Formula  Symmetry  Theory  Remark  Calculated band gap [eV]
Cs2SmF5  Pnma  hybrid DFT (HSE06)  4f levels left out  8.7
Ti2CO  I41/amd  DFT (r2SCAN)  -  0.0